Calculated properties

Task: estimate the AFQMC on cohesion (against r2SCAN) result for wurtzite boron phosphide.
Answer: correction by AFQMC to the cohesive energy -0.01 eV per atom

Q: What does an optimally tuned hybrid (PBE-based) give for tetraarsenic tetrasulfide (C2/c, monoclinic)?
A: The tuned share of exact exchange at short range is 26.4 % and the spread of the Wannier function that it's tuned on is 1.98 Å².

Task: estimate the r2SCAN+D4 result for PuBr2Cl2 (Cmmm, orthorhombic) (remark: the magnetic order is undecided).
Answer: largest atomic moment 3.91 μB, magnetisation 0.29 T and lead of parallel spins over the best other order 0.0 meV per magnetic atom

Q: What does r2SCAN meta-GGA give for a (321)-oriented La12Ni6Ga surface (Im-3, cubic) (no spin)?
A: The work function is 2.82 eV.

Task: estimate the r2SCAN meta-GGA result for Co3GaGe2 (P6/mmm).
Answer: density 7.90 g/cm³, energy above competing phases 10 meV/atom, cohesive energy 4.25 eV/atom and states at Fermi level 0.34 per eV per atom

Task: estimate the r2SCAN+U result for MnGaF5 (C2/c).
Answer: volume 12.8 Å³ per atom

Task: estimate the r2SCAN meta-GGA result for half-Heusler MgPtSb (F-43m, cubic).
Answer: volume 20.8 Å³ per atom

Task: estimate the HSE06 hybrid DFT result for CaAuSb (P63mc, hexagonal).
Answer: calculated band gap 0.00 eV

Q: What does r2SCAN meta-GGA give for antiperovskite Ti3InC (Pm-3m)?
A: The magnetic moment is 0.00 μB per atom.

Q: What does r2SCAN meta-GGA give for cubic rubidium lead trichloride?
A: The magnetic moment is 0.00 μB per atom.

Q: What does HSE06 hybrid DFT give for MgMnTe2 (I-42d)?
A: The calculated band gap is 3.28 eV.

Task: estimate the r2SCAN meta-GGA result for alpha-LiSiON.
Answer: electronic permittivity by r2SCAN 3.18